Simulation summary

Within Boltzmann equation in PET-MAD, on a structure that the potential relaxed and DFT didn't, α-PbO2-type SnO2 (space group Pbcn) (temperature: 300) is found to have an average κ<sub>L</sub> at 300 K (MLIP, BTE) of 27.71 W m-1 K-1, a lattice thermal conductivity along the most conductive direction at 300 K from the Boltzmann transport equation with a machine-learned potential of 30.95 W m-1 K-1, a LTC in the most thermally resistive direction at 300 K from the phonon Boltzmann equation with MLIP force constants of 25.03 W m-1 K-1, an anisotropy factor κ<sub>lat</sub>(max)/κ<sub>lat</sub>(min) at T = 300 K from the BTE with MLIP force constants of 1.24, an isotopically pure mean κ<sub>L</sub> at 300 K (MLIP, BTE) of 28.81 W m-1 K-1 and a mean relative phonon linewidth at 300 K (BTE, machine-learning potential) of 0.7 %. In experiments on SnO2 (P42/mnm), the thermal conductivity is 30.3 W/(m K) (ceramic, 311 K, 98% SnO2, bulk density 6.62 g/cm3).
SrZnSbF (space group P4/nmm, #129) (temperature: 300) was studied in Boltzmann equation in PET-MAD, on a structure that the potential relaxed and DFT didn't, where its average κ<sub>L</sub> at 300 K (MLIP, BTE) equals 2.58 W m-1 K-1, its lattice thermal conductivity along the most conductive direction at 300 K from the Boltzmann transport equation with a machine-learned potential equals 2.94 W m-1 K-1, its LTC in the most thermally resistive direction at 300 K from the phonon Boltzmann equation with MLIP force constants equals 1.85 W m-1 K-1, its anisotropy factor κ<sub>lat</sub>(max)/κ<sub>lat</sub>(min) at T = 300 K from the BTE with MLIP force constants equals 1.59, its isotopically pure mean κ<sub>L</sub> at 300 K (MLIP, BTE) equals 2.59 W m-1 K-1 and its mean relative phonon linewidth at 300 K (BTE, machine-learning potential) equals 3.1 %.
Within Boltzmann equation in PET-MAD (on a structure that the potential relaxed and DFT didn't), arsenopyrite iron sulfarsenide (temperature: 300, grain: 50) is found to have an average κ<sub>L</sub> at 300 K (MLIP, BTE) of 30.00 W m-1 K-1, a lattice thermal conductivity along the most conductive direction at 300 K from the Boltzmann transport equation with a machine-learned potential of 31.50 W m-1 K-1, a LTC in the most thermally resistive direction at 300 K from the phonon Boltzmann equation with MLIP force constants of 28 W m-1 K-1, an anisotropy factor κ<sub>lat</sub>(max)/κ<sub>lat</sub>(min) at T = 300 K from the BTE with MLIP force constants of 1.12, an isotopically pure mean κ<sub>L</sub> at 300 K (MLIP, BTE) of 30.40 W m-1 K-1 and a mean relative phonon linewidth at 300 K (BTE, machine-learning potential) of 0.3 %.
Within Boltzmann equation in PET-MAD, on a structure that the potential relaxed and DFT didn't, LiMgScBr<sub>6</sub> (space group P-31c, #163) (temperature: 300) is found to have an average κ<sub>L</sub> at 300 K (MLIP, BTE) of 1.27 W m-1 K-1, a lattice thermal conductivity along the most conductive direction at 300 K from the Boltzmann transport equation with a machine-learned potential of 1.56 W m-1 K-1, a LTC in the most thermally resistive direction at 300 K from the phonon Boltzmann equation with MLIP force constants of 1.13 W m-1 K-1, an anisotropy factor κ<sub>lat</sub>(max)/κ<sub>lat</sub>(min) at T = 300 K from the BTE with MLIP force constants of 1.37, an isotopically pure mean κ<sub>L</sub> at 300 K (MLIP, BTE) of 1.28 W m-1 K-1 and a mean relative phonon linewidth at 300 K (BTE, machine-learning potential) of 7.5 %.
Bi2SnTe4 (space group R-3m) (temperature: 300) was studied in Boltzmann equation in PET-MAD (on a structure that the potential relaxed and DFT didn't), where its average κ<sub>L</sub> at 300 K (MLIP, BTE) equals 1.10 W m-1 K-1, its lattice thermal conductivity along the most conductive direction at 300 K from the Boltzmann transport equation with a machine-learned potential equals 1.50 W m-1 K-1, its LTC in the most thermally resistive direction at 300 K from the phonon Boltzmann equation with MLIP force constants equals 0.50 W m-1 K-1, its anisotropy factor κ<sub>lat</sub>(max)/κ<sub>lat</sub>(min) at T = 300 K from the BTE with MLIP force constants equals 3.20, its isotopically pure mean κ<sub>L</sub> at 300 K (MLIP, BTE) equals 1.10 W m-1 K-1 and its mean relative phonon linewidth at 300 K (BTE, machine-learning potential) equals 3.5 %.
Within Boltzmann equation in PET-MAD, on a structure that the potential relaxed and DFT didn't, LiCaAlSb<sub>2</sub> (space group P3m1, #156) (temperature: 300, grain: 50) is found to have an average κ<sub>L</sub> at 300 K (MLIP, BTE) of 5.52 W m-1 K-1, a lattice thermal conductivity along the most conductive direction at 300 K from the Boltzmann transport equation with a machine-learned potential of 6.15 W m-1 K-1, a LTC in the most thermally resistive direction at 300 K from the phonon Boltzmann equation with MLIP force constants of 4.26 W m-1 K-1, an anisotropy factor κ<sub>lat</sub>(max)/κ<sub>lat</sub>(min) at T = 300 K from the BTE with MLIP force constants of 1.44, an isotopically pure mean κ<sub>L</sub> at 300 K (MLIP, BTE) of 5.60 W m-1 K-1 and a mean relative phonon linewidth at 300 K (BTE, machine-learning potential) of 1.1 %.
Within Boltzmann equation in PET-MAD, on a structure that the potential relaxed and DFT didn't, Y<sub>2</sub>ZnO<sub>2</sub>Se<sub>2</sub> (space group P4<sub>2</sub>/nmc, #137) (temperature: 300) is found to have an average κ<sub>L</sub> at 300 K (MLIP, BTE) of 6.40 W m-1 K-1, a lattice thermal conductivity along the most conductive direction at 300 K from the Boltzmann transport equation with a machine-learned potential of 8.54 W m-1 K-1, a LTC in the most thermally resistive direction at 300 K from the phonon Boltzmann equation with MLIP force constants of 2.11 W m-1 K-1, an anisotropy factor κ<sub>lat</sub>(max)/κ<sub>lat</sub>(min) at T = 300 K from the BTE with MLIP force constants of 4.05, an isotopically pure mean κ<sub>L</sub> at 300 K (MLIP, BTE) of 6.53 W m-1 K-1 and a mean relative phonon linewidth at 300 K (BTE, machine-learning potential) of 1.4 %.
Within Boltzmann equation in PET-OMat, on a structure that the potential relaxed and DFT didn't, nickel diphosphide (space group Pnnm, #58) (temperature: 300) is found to have an average κ<sub>L</sub> at 300 K (MLIP, BTE) of 48.84 W m-1 K-1, a lattice thermal conductivity along the most conductive direction at 300 K from the Boltzmann transport equation with a machine-learned potential of 50.98 W m-1 K-1, a LTC in the most thermally resistive direction at 300 K from the phonon Boltzmann equation with MLIP force constants of 45.63 W m-1 K-1, an anisotropy factor κ<sub>lat</sub>(max)/κ<sub>lat</sub>(min) at T = 300 K from the BTE with MLIP force constants of 1.12, an isotopically pure mean κ<sub>L</sub> at 300 K (MLIP, BTE) of 51.73 W m-1 K-1 and a mean relative phonon linewidth at 300 K (BTE, machine-learning potential) of 0.3 %.
SrTh2N2F4 (space group P-3m1) (temperature: 300) was studied in Boltzmann equation in PET-MAD, on a structure that the potential relaxed and DFT didn't, where its average κ<sub>L</sub> at 300 K (MLIP, BTE) equals 3.66 W m-1 K-1, its lattice thermal conductivity along the most conductive direction at 300 K from the Boltzmann transport equation with a machine-learned potential equals 4.32 W m-1 K-1, its LTC in the most thermally resistive direction at 300 K from the phonon Boltzmann equation with MLIP force constants equals 2.35 W m-1 K-1, its anisotropy factor κ<sub>lat</sub>(max)/κ<sub>lat</sub>(min) at T = 300 K from the BTE with MLIP force constants equals 1.83, its isotopically pure mean κ<sub>L</sub> at 300 K (MLIP, BTE) equals 3.67 W m-1 K-1 and its mean relative phonon linewidth at 300 K (BTE, machine-learning potential) equals 3.2 %.
ullmannite-type IrSbS (temperature: 300) was studied in Boltzmann equation in PET-OMAD (on a structure that the potential relaxed and DFT didn't), where its average κ<sub>L</sub> at 300 K (MLIP, BTE) equals 25.90 W m-1 K-1, its lattice thermal conductivity along the most conductive direction at 300 K from the Boltzmann transport equation with a machine-learned potential equals 25.90 W m-1 K-1, its LTC in the most thermally resistive direction at 300 K from the phonon Boltzmann equation with MLIP force constants equals 25.9 W m-1 K-1, its anisotropy factor κ<sub>lat</sub>(max)/κ<sub>lat</sub>(min) at T = 300 K from the BTE with MLIP force constants equals 1.00, its isotopically pure mean κ<sub>L</sub> at 300 K (MLIP, BTE) equals 26.40 W m-1 K-1 and its mean relative phonon linewidth at 300 K (BTE, machine-learning potential) equals 0.2 %.
RbNa2AgO2 (space group Pnnm) (temperature: 300) was studied in Boltzmann equation in PET-MAD, on a structure that the potential relaxed and DFT didn't, where its average κ<sub>L</sub> at 300 K (MLIP, BTE) equals 1.82 W m-1 K-1, its lattice thermal conductivity along the most conductive direction at 300 K from the Boltzmann transport equation with a machine-learned potential equals 2.00 W m-1 K-1, its LTC in the most thermally resistive direction at 300 K from the phonon Boltzmann equation with MLIP force constants equals 1.49 W m-1 K-1, its anisotropy factor κ<sub>lat</sub>(max)/κ<sub>lat</sub>(min) at T = 300 K from the BTE with MLIP force constants equals 1.34, its isotopically pure mean κ<sub>L</sub> at 300 K (MLIP, BTE) equals 1.82 W m-1 K-1 and its mean relative phonon linewidth at 300 K (BTE, machine-learning potential) equals 4.6 %.
Within Boltzmann equation in PET-MAD, on a structure that the potential relaxed and DFT didn't, Ca<sub>3</sub>HgO<sub>4</sub> (space group P-3m1, #164) (temperature: 300) is found to have an average κ<sub>L</sub> at 300 K (MLIP, BTE) of 8.52 W m-1 K-1, a lattice thermal conductivity along the most conductive direction at 300 K from the Boltzmann transport equation with a machine-learned potential of 9.21 W m-1 K-1, a LTC in the most thermally resistive direction at 300 K from the phonon Boltzmann equation with MLIP force constants of 7.13 W m-1 K-1, an anisotropy factor κ<sub>lat</sub>(max)/κ<sub>lat</sub>(min) at T = 300 K from the BTE with MLIP force constants of 1.29, an isotopically pure mean κ<sub>L</sub> at 300 K (MLIP, BTE) of 8.66 W m-1 K-1 and a mean relative phonon linewidth at 300 K (BTE, machine-learning potential) of 2.1 %.